Computed values

Within transition-state theory on CCSD(T)//PBE0-D3(BJ), the gas-phase reaction BMe2(OtBu) → BMe2(OH) + Me2C=CH2 (remark: not checked against measurements) is found to have a log10 of the high-pressure-limit rate constant in s⁻¹ at 200 °C of -12.1, a log10 of the high-pressure-limit rate constant in s⁻¹ at 300 °C of -7.5 and a log10 of the high-pressure-limit rate constant in s⁻¹ at 400 °C of -4.3. the gas-phase reaction InEtCl2 → InHCl2 + C2H4 was studied in transition-state theory on ωB97M-V//PBE0-D3(BJ) (remark: not checked against measurements), where its log10 of the high-pressure-limit rate constant in s⁻¹ at 200 °C equals -10.4, its log10 of the high-pressure-limit rate constant in s⁻¹ at 300 °C equals -6.3 and its log10 of the high-pressure-limit rate constant in s⁻¹ at 400 °C equals -3.4. Within transition-state theory on ωB97M(2)//PBE0-D3(BJ), the gas-phase reaction P(nPr)3 → PH(nPr)2 + propene (remark: not checked against measurements) is found to have a log10 of the high-pressure-limit rate constant in s⁻¹ at 200 °C of -20.1, a log10 of the high-pressure-limit rate constant in s⁻¹ at 300 °C of -14.1 and a log10 of the high-pressure-limit rate constant in s⁻¹ at 400 °C of -9.9. Within transition-state theory on ωB97M(2)//PBE0-D3(BJ), the gas-phase reaction Sc(NiPr2)3 → ScH(NiPr2)2 + iPrN=CMe2 (remark: not checked against measurements; the saddle lies below the separated products) is found to have a log10 of the high-pressure-limit rate constant in s⁻¹ at 200 °C of 2.2, a log10 of the high-pressure-limit rate constant in s⁻¹ at 300 °C of 4.9 and a log10 of the high-pressure-limit rate constant in s⁻¹ at 400 °C of 6.2. the gas-phase reaction Si(NMe2)4 → SiH(NMe2)3 + MeN=CH2 was studied in transition-state theory on r2SCAN-D4//PBE0-D3(BJ) (remark: not checked against measurements), where its log10 of the high-pressure-limit rate constant in s⁻¹ at 200 °C equals -22.0, its log10 of the high-pressure-limit rate constant in s⁻¹ at 300 °C equals -15.8 and its log10 of the high-pressure-limit rate constant in s⁻¹ at 400 °C equals -11.5. Within transition-state theory on ωB97M(2)//PBE0-D3(BJ), the gas-phase reaction GaMe2(OMe) → GaHMe2 + HCHO (remark: not checked against measurements; the saddle lies below the separated products) is found to have a log10 of the high-pressure-limit rate constant in s⁻¹ at 200 °C of -4.1, a log10 of the high-pressure-limit rate constant in s⁻¹ at 300 °C of -1.1 and a log10 of the high-pressure-limit rate constant in s⁻¹ at 400 °C of 1.0. the gas-phase reaction Hf(NEtMe)4 → HfH(NEtMe)3 + MeN=CHMe was studied in transition-state theory on ωB97M(2)//PBE0-D3(BJ) (remark: not checked against measurements; the saddle lies below the separated products), where its log10 of the high-pressure-limit rate constant in s⁻¹ at 200 °C equals -5.5, its log10 of the high-pressure-limit rate constant in s⁻¹ at 300 °C equals -2.2 and its log10 of the high-pressure-limit rate constant in s⁻¹ at 400 °C equals 0.1. the gas-phase reaction GaH2(NMe2) → GaH + HNMe2 was studied in transition-state theory on r2SCAN-D4//PBE0-D3(BJ) (remark: not checked against measurements), where its log10 of the high-pressure-limit rate constant in s⁻¹ at 200 °C equals -11.5, its log10 of the high-pressure-limit rate constant in s⁻¹ at 300 °C equals -7.1 and its log10 of the high-pressure-limit rate constant in s⁻¹ at 400 °C equals -3.9. Within transition-state theory on ωB97M(2)//PBE0-D3(BJ), the gas-phase reaction In(vinyl)3 → InH(vinyl)2 + C2H2 (remark: not checked against measurements) is found to have a log10 of the high-pressure-limit rate constant in s⁻¹ at 200 °C of -10.7, a log10 of the high-pressure-limit rate constant in s⁻¹ at 300 °C of -6.2 and a log10 of the high-pressure-limit rate constant in s⁻¹ at 400 °C of -3.0. the gas-phase reaction Ge(OiPr)2 → GeH(OiPr) + Me2CO was studied in transition-state theory on ωB97M(2)//PBE0-D3(BJ) (remark: not checked against measurements; the saddle lies below the separated products), where its log10 of the high-pressure-limit rate constant in s⁻¹ at 200 °C equals -2.2, its log10 of the high-pressure-limit rate constant in s⁻¹ at 300 °C equals 0.6 and its log10 of the high-pressure-limit rate constant in s⁻¹ at 400 °C equals 2.5. Within transition-state theory on r2SCAN-D4//PBE0-D3(BJ), the gas-phase reaction Al(OEt)3 → AlH(OEt)2 + MeCHO (remark: not checked against measurements; the saddle lies below the separated products) is found to have a log10 of the high-pressure-limit rate constant in s⁻¹ at 200 °C of -3.5, a log10 of the high-pressure-limit rate constant in s⁻¹ at 300 °C of -0.5 and a log10 of the high-pressure-limit rate constant in s⁻¹ at 400 °C of 1.7. the gas-phase reaction SnH3(NEtMe) → SnH2 + HNEtMe was studied in transition-state theory on r2SCAN-D4//PBE0-D3(BJ) (remark: not checked against measurements), where its log10 of the high-pressure-limit rate constant in s⁻¹ at 200 °C equals -4.7, its log10 of the high-pressure-limit rate constant in s⁻¹ at 300 °C equals -1.6 and its log10 of the high-pressure-limit rate constant in s⁻¹ at 400 °C equals 0.6.